Relaxed structures from a DFT study of Se on Zn's site in ZnSe (F-43m)

They can include metastable forms, forms that only their symmetry keeps from distorting, and reference structures, such as a clean host or a free molecule. Many lattices were held, and may come from another functional. Learned potentials proposed many of the starting structures, and made any amorphous part.

A supercell with the defect (109 Se and 107 Zn atoms), relaxed in r2SCAN:
216
Lattice="0 16.9995 0 -16.9995 0 0 0 0 16.9995" pbc="T T T"
Zn -5.663 -0.001 0.001
Zn -8.496 2.834 0
Zn -5.674 5.673 0
Zn -14.166 8.504 0
Zn -2.833 8.504 0.005
Zn -11.326 11.325 0
Zn -5.679 11.32 0.001
Zn -0.001 11.336 0.002
Zn -8.495 14.167 0.005
Zn -2.892 2.855 0.061
Zn -14.146 14.109 0.061
Zn -2.826 14.172 0.112
Se -9.912 1.417 1.417
Se -4.25 1.39 1.443
Se -7.08 4.248 1.418
Se -12.694 4.305 1.425
Se -1.417 4.256 1.416
Se -15.583 7.087 1.417
Se -9.9 7.1 1.422
Se -4.251 7.083 1.417
Se -12.751 9.92 1.418
Se -7.09 9.91 1.422
Se -1.42 9.919 1.421
Se -15.61 12.75 1.444
Se -9.916 12.748 1.417
Se -4.285 12.715 1.433
Se -12.743 15.582 1.417
Se -7.08 15.579 1.42
Se -1.431 15.568 1.432
Se -15.415 1.585 1.546
Zn -11.324 2.837 2.835
Zn -5.663 2.823 2.837
Zn -14.162 5.675 2.835
Zn -8.496 5.665 2.833
Zn -2.841 5.671 2.841
Zn -11.334 8.503 2.833
Zn -5.671 8.496 2.836
Zn -0.004 8.504 2.833
Zn -14.176 11.336 2.837
Zn -8.503 11.328 2.837
Zn -2.847 11.326 2.847
Zn -11.328 14.158 2.842
Zn -5.673 14.153 2.847
Zn -0.111 14.172 2.827
Zn -2.829 16.888 2.827
Zn -8.495 16.995 2.833
Zn -0.061 2.854 2.891
Zn -14.145 16.938 2.891
Se -1.444 1.389 4.25
Se -15.61 15.556 4.25
Se -12.742 1.418 4.256
Se -7.086 1.416 4.253
Se -4.251 4.246 4.25
Se -15.581 4.257 4.256
Se -9.912 4.251 4.251
Se -12.748 7.087 4.251
Se -7.085 7.08 4.253
Se -1.417 7.083 4.251
Se -15.583 9.913 4.253
Se -9.92 9.915 4.253
Se -4.259 9.904 4.259
Se -12.753 12.749 4.251
Se -7.095 12.74 4.259
Se -1.434 12.715 4.284
Se -9.916 15.582 4.251
Se -4.285 15.566 4.284
Zn -11.326 -0.001 5.674
Zn -5.679 -0.001 5.679
Zn -0.001 -0.001 5.664
Zn -14.166 2.833 5.669
Zn -8.498 2.835 5.667
Zn -2.837 2.823 5.663
Zn -11.331 5.669 5.661
Zn -5.665 5.663 5.665
Zn 0 5.673 5.674
Zn -14.165 8.501 5.667
Zn -8.501 8.499 5.669
Zn -2.837 8.496 5.671
Zn -11.337 11.334 5.666
Zn -5.67 11.33 5.67
Zn -0.001 11.32 5.679
Zn -14.176 14.162 5.663
Zn -8.503 14.163 5.671
Zn -2.847 14.153 5.673
Se -15.584 1.415 7.082
Se -9.912 1.42 7.083
Se -4.254 1.416 7.087
Se -1.418 4.248 7.079
Se -12.747 4.253 7.077
Se -7.083 4.251 7.083
Se -15.579 7.087 7.083
Se -9.916 7.083 7.083
Se -4.253 7.08 7.084
Se -12.749 9.916 7.083
Se -7.087 9.912 7.087
Se -1.422 9.91 7.089
Se -15.583 12.746 7.087
Se -9.92 12.747 7.085
Se -4.259 12.74 7.095
Se -12.751 15.581 7.08
Se -7.089 15.577 7.089
Se -1.421 15.579 7.08
Zn -14.166 0 8.496
Zn -8.494 0.003 8.493
Zn -11.328 2.84 8.493
Zn -5.667 2.835 8.498
Zn 0 2.833 8.495
Zn -14.159 5.672 8.493
Zn -8.498 5.67 8.498
Zn -2.833 5.665 8.496
Zn -16.997 8.506 8.493
Zn -11.329 8.501 8.498
Zn -5.668 8.499 8.5
Zn -14.165 11.332 8.498
Zn -8.501 11.331 8.501
Zn -2.836 11.328 8.503
Zn -11.334 14.167 8.496
Zn -5.671 14.163 8.503
Zn -0.005 14.167 8.495
Zn -2.833 16.995 8.495
Se -12.742 1.421 9.904
Se -7.084 1.42 9.912
Se -1.417 1.417 9.912
Se -15.579 4.257 9.904
Se -9.914 4.253 9.914
Se -4.252 4.252 9.912
Se -12.747 7.085 9.914
Se -7.083 7.083 9.916
Se -1.422 7.1 9.899
Se -15.579 9.916 9.912
Se -9.916 9.917 9.916
Se -4.253 9.915 9.919
Se -12.748 12.748 9.912
Se -7.084 12.747 9.92
Se -1.417 12.748 9.916
Se -15.583 15.582 9.912
Se -9.899 15.577 9.9
Se -4.251 15.582 9.916
Zn -16.995 0.005 11.322
Zn -11.297 0.012 11.297
Zn -5.675 -0.001 11.326
Zn -14.156 2.844 11.315
Zn -8.493 2.841 11.328
Zn -2.836 2.837 11.324
Zn -16.988 5.703 11.297
Zn -11.33 5.669 11.33
Zn -5.661 5.669 11.331
Zn -14.159 8.506 11.328
Zn -8.498 8.501 11.329
Zn -2.833 8.504 11.334
Zn -11.331 11.339 11.331
Zn -5.665 11.334 11.336
Zn 0 11.325 11.326
Zn -14.163 14.164 11.325
Zn -8.496 14.167 11.334
Zn -2.842 14.158 11.328
Se -15.573 1.426 12.729
Se -9.904 1.421 12.742
Se -4.256 1.418 12.741
Se -12.744 4.255 12.744
Se -7.077 4.253 12.747
Se -1.425 4.306 12.694
Se -15.579 7.096 12.742
Se -9.914 7.085 12.746
Se -4.252 7.087 12.748
Se -12.747 9.923 12.747
Se -7.083 9.917 12.748
Se -15.582 12.744 12.742
Se -9.912 12.748 12.748
Se -12.694 15.575 12.694
Se -1.417 15.582 12.744
Se -1.418 9.92 12.752
Se -4.251 12.749 12.754
Se -7.08 15.581 12.752
Zn -14.08 0.026 14.08
Zn -16.973 2.921 14.079
Zn -0.061 14.108 14.146
Zn -2.89 16.939 14.146
Zn -8.495 0 14.166
Zn -11.315 2.844 14.155
Zn -5.669 2.834 14.166
Zn -14.155 5.685 14.154
Zn -8.494 5.672 14.159
Zn -2.836 5.676 14.162
Zn -11.328 8.506 14.159
Zn -5.667 8.502 14.164
Zn 0 8.504 14.166
Zn -14.166 11.33 14.166
Zn -8.498 11.332 14.164
Zn -2.837 11.336 14.177
Zn -11.324 14.164 14.162
Zn -5.663 14.162 14.177
Se -1.548 1.586 15.415
Se -15.416 15.453 15.416
Se -12.73 1.427 15.572
Se -7.082 1.415 15.584
Se -15.571 4.271 15.572
Se -9.904 4.257 15.578
Se -4.256 4.258 15.581
Se -12.742 7.096 15.578
Se -7.084 7.088 15.579
Se -1.417 7.087 15.583
Se -15.584 9.918 15.584
Se -9.912 9.916 15.579
Se -4.253 9.913 15.583
Se -12.742 12.744 15.582
Se -7.087 12.746 15.583
Se -1.444 12.75 15.61
Se -9.912 15.582 15.583
Se -4.249 15.556 15.61
Se -16.499 0.503 16.499
Zn -11.322 0.005 16.994
Zn -14.079 2.92 16.972
Zn -16.994 5.677 16.994
Zn -11.297 5.702 16.988
Zn -8.494 8.506 16.997
